First-principles data

r2SCAN+rVV10 with HSE06 band edges gives the point defect Cd$_{S}$ in CdS (space group P6$_3$mc, #186) (Wyckoff position 2b at (1/3, 2/3, 0.44), growth conditions that minimize the defect formation energy) an E$_f$(q = +2, E$_F$ = E$_{VBM}$) of -0.70 eV.
r2SCAN with HSE06 band edges predicts that the point defect Va$_{N}$ in Mg$_8$B$_5$N$_{10}$I (space group Imma, #74) (Wyckoff 16j, (x, y, z) = (0.14, 0.04, 0.65), defect E$_f$ minimized over growth conditions) (remark: further charges may be stable) has an E$_f$(q = +1, E$_F$ = E$_{VBM}$) of -0.92 eV, an E$_f$(q = 0, E$_F$ = E$_{VBM}$) of 2.05 eV and an E$_f$(q = -1, E$_F$ = E$_{VBM}$) of 6.85 eV.